| Crystal | Case | Functional | Remark | O-O bond length [Å] | Highest harmonic wavenumber of the defect's atoms, with the host held [cm-1] | Mean Bader charge of that O [e] |
|---|---|---|---|---|---|---|
| molecular O$_{2}$ at an interstitial site in a-Ga-Zn-O (Ga:Zn atomic ratio 2:1) | charge -1, as a superoxide ion, with O bonded to Zn at 2.01 Å, Ga at 2.16 Å, and O bonded to no metal | r²SCAN | a learned potential made the glass | 1.345 | 1088 | -0.41 |